First-principles data

formula; space group; method; result
RbLi2InCl6; R-3; r2SCAN+rVV10; "average volume of rubidium atoms by Bader partitioning 28.1 Å^3; average volume of lithium atoms by Bader partitioning 3.6 Å^3; average volume of indium atoms by Bader partitioning 13.4 Å^3; average volume of chlorine atoms by Bader partitioning 31.6 Å^3"
Pd3AgAu2 intermetallic; Cmmm; DFT-r2SCAN; mean ε2 over 800–2500 nm (interband only, no Drude term) 23